Simulation summary

wurtzite Al0.75Sc0.25N with Ca on 8.33% of the cation sites and Hf on 8.33% of the cation sites, stress-free, one quasi-random Al28Sc12Hf4Ca4N48 cell by HSE06 (remark: the same calculation in r2SCAN+rVV10 missed its lab check) → ε∞ perpendicular to c 4.86, high-frequency dielectric constant parallel to the c axis 5.10
Be-doped wurtzite ZnO with Be on 8.33% of cation sites, (0001) layer biaxially strained by +2%, one Zn44Be4O48 quasirandom cell, no configurational averaging by r2SCAN+rVV10 (remark: this method missed its lab check) → ε∞ perpendicular to c 4.22, high-frequency dielectric constant parallel to the c axis 4.23
(Li, Si)-codoped w-AlN with Li on 12.5% and Si on 25% of cation sites, cell and ions relaxed to zero stress, single Al30Si12Li6N48 SQS cell by r2SCAN+rVV10 (remark: this method missed its lab check) → ε∞ perpendicular to c 4.25, high-frequency dielectric constant parallel to the c axis 4.44
(Zn, Zr)-codoped w-GaN with Zn on 8.33% and Zr on 8.33% of cation sites, (0001) layer biaxially strained by -2%, one Ga40Zn4Zr4N48 quasirandom cell, no configurational averaging by r2SCAN+rVV10 (remark: this method missed its lab check) → ε∞ perpendicular to c 5.65, high-frequency dielectric constant parallel to the c axis 6.00
wurtzite AlN with In on 4.17% of the cation sites and Y on 4.17% of the cation sites, stress-free, one quasi-random Al44In2Y2N48 cell by HSE06 (remark: the same calculation in r2SCAN+rVV10 missed its lab check) → ε∞ perpendicular to c 4.33, high-frequency dielectric constant parallel to the c axis 4.49
wurtzite AlN with Ca on 16.7% of the cation sites and Hf on 16.7% of the cation sites, (0001) film at -2% biaxial strain, one quasi-random Al32Ca8Hf8N48 cell by r²SCAN (remark: the same calculation in r2SCAN+rVV10 missed its lab check) → ε∞ perpendicular to c 4.92, high-frequency dielectric constant parallel to the c axis 5.09
wurtzite AlN with Be on 4.17% of the cation sites and Ge on 4.17% of the cation sites, stress-free, one quasi-random Al44Be2Ge2N48 cell by PBEsol (remark: the same calculation in r2SCAN+rVV10 missed its lab check) → ε∞ perpendicular to c 4.61, high-frequency dielectric constant parallel to the c axis 4.85
Y-doped wurtzite AlN with Y on 50% of cation sites, cell and ions relaxed to zero stress, single Al24Y24N48 SQS cell by LDA (remark: the same calculation in r2SCAN+rVV10 missed its lab check) → ε∞ perpendicular to c 6.02, high-frequency dielectric constant parallel to the c axis 6.15
wurtzite ZnO with Ca on 8.33% of the cation sites, stress-free, one quasi-random Zn44Ca4O48 cell by PBEsol (remark: the same calculation in r2SCAN+rVV10 missed its lab check) → ε∞ perpendicular to c 4.86, high-frequency dielectric constant parallel to the c axis 4.94
(Ga, Gd)-codoped w-AlN with Ga on 16.7% and Gd on 16.7% of cation sites, cell and ions relaxed to zero stress, single Al32Ga8Gd8N48 SQS cell by HSE06 (remark: the same calculation in r2SCAN+rVV10 missed its lab check) → ε∞ perpendicular to c 4.85, high-frequency dielectric constant parallel to the c axis 4.94
(Ca, Ti)-codoped w-Al0.67Sc0.33N with Ca on 2.08% and Ti on 2.08% of cation sites, cell and ions relaxed to zero stress, single Al30Sc16TiCaN48 SQS cell by r2SCAN+rVV10 (remark: this method missed its lab check) → ε∞ perpendicular to c 5.08, high-frequency dielectric constant parallel to the c axis 5.34
In-doped wurtzite Al0.75Sc0.25N with In on 2.08% of cation sites, cell and ions relaxed to zero stress, single Al35Sc12InN48 SQS cell by r²SCAN (remark: the same calculation in r2SCAN+rVV10 missed its lab check) → ε∞ perpendicular to c 4.82, high-frequency dielectric constant parallel to the c axis 5.03